Calculated properties

With r²SCAN+rVV10, we obtain for Zn₃Ag₂SiAs₄ (Pbca) a magnetization M of 0.00 μ_B/atom.
Calculations on HgMgNaSbTe (P3m1) with r²SCAN+rVV10 yield a mass density of 5.48 g/cm^3, a formation energy ΔEcp relative to the most competing phases of 36 meV atom⁻¹, an E_coh of 2.39 eV/atom and a density of states at the Fermi energy of 0.01 per eV per atom.
Calculations on MgSb₅ (P3̄m1) with r²SCAN+rVV10 yield an average volume per atom of 29.7 Å³/atom.
Calculations on CaAg2WS4 (P-1) with DFT-r2SCAN yield an E_form of -0.96 eV/atom.
With DFT-r2SCAN, we obtain for a (022̄1) slab of OsAlBiNaO₆ (R3) an E_surf of 1.01 J m-2.
Calculations on W₄Na₂O₁₃ (P1̄) with QSGW with the vertex yield a vertex-corrected QSGW band gap of 5.88 eV and a minimum direct band gap from QSGW with vertex corrections of 5.92 eV.
With r²SCAN+U, we obtain for MnCuO₃ (P1) a largest site-resolved magnetic moment of 2.60 μ_B, a saturation magnetic polarisation Js of 0.50 T and a FM stabilisation energy against the most favourable competing order of -65 meV per magnetic atom.
Calculations on GeBN₂Cl (P3) with r²SCAN+rVV10 yield a mass density of 3.12 g/cm^3, a formation energy ΔEcp relative to the most competing phases of 98 meV atom⁻¹ and an E_coh of 5.09 eV/atom.
With DFT-r2SCAN, we obtain for W3MnRh4 (Pmm2) a magnetization M of 0.00 μ_B/atom.
Calculations on CuTa₂B₂ (Immm) with DFT-r2SCAN yield an E_form of -0.57 eV/atom.
With DFT-r2SCAN, we obtain for RuCu₂O₅ (P2/m) an average volume per atom of 10.2 Å³/atom.
With HSE06 fit to orders, we obtain for MoTaO₄ (P4̄2₁m) (transition: Néel) a Weiss temperature θ from exchange constants fitted to HSE06 spin-configuration energies of -136 K.
With DFT-r2SCAN, we obtain for Cs2RbIn6 (P4/mmm) a shear modulus of 6 GPa and an E of 16 GPa.
With DFT-r2SCAN, we obtain for Nb₂Te₅ (P2₁/m) a magnetization M of 0.00 μ_B/atom.
Calculations on SnCdK₂ (Cmcm) with DFT-r2SCAN yield a mass density of 3.39 g/cm^3 and a formation energy ΔEcp relative to the most competing phases of -52 meV atom⁻¹.
Calculations on MgCaAsI (P3̄m1) with DFT-HSE06 yield a calculated VBM–CBM gap of 2.53 eV.
With r²SCAN+rVV10, we obtain for IrCr₂Se₅ (P1̄) a mass density of 7.28 g/cm^3, a formation energy ΔEcp relative to the most competing phases of 76 meV atom⁻¹, an E_coh of 4.18 eV/atom and a density of states at the Fermi energy of 0.33 per eV per atom.
Calculations on a (130) slab of V₂TiN₃ (Immm) with DFT-r2SCAN yield an E_surf of 1.53 J m-2.
Calculations on W₃O₅ (Pnnm) with DFT-r2SCAN yield an average volume per atom of 12.5 Å³/atom.
With r²SCAN+rVV10, we obtain for C₅H₄ (I4̄2m) a K0 of 43 GPa.
Calculations on MnNdGe (P4/nmm) with DFT-r2SCAN yield a shear modulus of 54 GPa and an E of 131 GPa.
With DFT-r2SCAN, we obtain for CaFe4As12 (Im-3) an average volume per atom of 16.9 Å³/atom.
With DFT-r2SCAN, we obtain for Mo₂ZnO₅ (Cc) an average volume per atom of 11.1 Å³/atom.
With r²SCAN+U, we obtain for MoO₂ (Fm3̄m) a mass density of 7.06 g/cm^3. When MoO2 (distorted rutile, P21/c) is measured, the density is 6.47 g/cm³.
Calculations on AgBSe₂ (I4̄2d) with AFQMC on cohesion (against r²SCAN) yield a cohesive energy correction ΔE_coh from AFQMC of 0.03 eV/atom.
Calculations on CuRh₂Mo (Cmcm) with DFT-r2SCAN yield a mass density of 11.15 g/cm^3, a formation energy ΔEcp relative to the most competing phases of 89 meV atom⁻¹, an E_coh of 5.20 eV/atom and a density of states at the Fermi energy of 0.45 per eV per atom.
With DFT-r2SCAN, we obtain for Pb₅NiHo (I4/mcm) a mass density of 11.41 g/cm^3, a formation energy ΔEcp relative to the most competing phases of 106 meV atom⁻¹ and a density of states at the Fermi energy of 0.56 per eV per atom.
Calculations on BiPO₄ (I4₁/a) with DFT-r2SCAN yield an E_form of -2.04 eV/atom. Experiment gives BiPO4 (monoclinic, P21/c) a formation enthalpy of -2.026 eV/atom.
With DFT-r2SCAN, we obtain for half-Heusler PtGdSb a largest site-resolved magnetic moment of 7.04 μ_B, a saturation magnetic polarisation Js of 0.00 T and a FM stabilisation energy against the most favourable competing order of -5.8 meV per magnetic atom.
Calculations on Sn₅AuGe (P6₃/mmc) with DFT-r2SCAN yield a magnetization M of 0.00 μ_B/atom.
With r²SCAN+rVV10, we obtain for PSe₂ (P2₁) an E_form of -0.03 eV/atom.
Calculations on Fe9Rh4Pd3 (Pm-3m) (double counting: fixed, bands: r2scan, kelvin: 600) with r²SCAN+DMFT at 600 K with a fixed double counting yield a magnetic-ion contribution to the states at the poorer edge of the DMFT gap (0 if there is no gap or a wide band sets it) of 0.00 % and an average long-lived magnetic moment of the Fe atoms from DMFT of 2.69 μ_B.